Calculated properties

Formula & System & Method & Remark & Result \\
\hline
wurtzite AlN with Dy on 4.17% of the cation sites & stress-free, one quasi-random Al46Dy2N48 cell, single domain & LDA & not checked against measurements & C11 371 GPa; C12 143 GPa; C13 117 GPa; C33 344 GPa; C44 108 GPa \\
polar orthorhombic (Pca21) ZrO2 with Si on 6.25% of the cation sites & (001)-oriented film, ε = -2% (biaxial), one Zr30Si2O64 special quasirandom structure, monodomain, x1 along the long cell axis, x3 along P referenced to fluorite & LDA & not checked against measurements & C11 395 GPa; C22 382 GPa; C33 421 GPa; C23 153 GPa; C13 141 GPa; C12 179 GPa \\
polar orthorhombic (Pca21) Hf0.25Zr0.75O2 with Ca on 3.12% of the cation sites and compensating vacancies on 1.56% of the O sites & stress-free, one quasi-random Zr24Hf7CaO63 cell, single domain, axis 1 the long one and 3 along the polarization as counted from fluorite & PBEsol & not checked against measurements & C11 357 GPa; C22 366 GPa; C33 364 GPa; C23 125 GPa; C13 115 GPa; C12 144 GPa \\
w-GaN with Mg at 6.25% of the metal sites and charge-balancing vacancies at 2.08% of the N sites & 0 GPa, Ga45Mg3N47 quasirandom supercell, single configuration, one polar domain & PBEsol & not checked against measurements & C11 309 GPa; C12 119 GPa; C13 89 GPa; C33 345 GPa; C44 82 GPa \\